Calculated properties

GaScO3 [#146], neutral Sc_i center, 40-atom cell by r²SCAN => largest shift of a host atom 1.048 Å
kesterite ZnCu2GeS4 [#82], Sc_Cu center (site 1 of 2), 1 in 8 by LDA (remark: doubtful) => net spin moment of the cell 0.372 μB, largest spin moment on one atom 0.092 μB
BiNaF6 [#148], neutral V_F center, 32-atom cell by LDA => net spin moment of the cell 1 μB, largest spin moment on one atom 0.342 μB
Y4C2Te [#166] by r2SCAN+SOC (remark: doubtful: it includes the strain energy of another functional's geometry) => formation energy -0.80 eV/atom
GaB4P5 [#160], neutral V_B center (site 3 of 4), 40-atom cell by LDA => density of states within about 0.4 eV of the Fermi level 0.150 states/eV per atom
SnGeSi4N8 [#82], neutral V_Sn center, 56-atom cell by DD-r2SCANH => theoretical widest gap near the Fermi level 2.804 eV, theoretical gap between filled and empty levels 2.804 eV, net spin moment of the cell 4 μB, largest spin moment on one atom 0.574 μB
Li6S2Se (1 0 1) surface [#139], 4.0 Å film by PBEsol => electron affinity 1.70 eV
TiF3 [Pm-3m], Ru substituting for Ti, 1 in 8 by r²SCAN => lattice constant a 3.919 Å, mean distance from the doped site to its 6 nearest neighbours 2.038 Å, change in volume per atom 0.630 %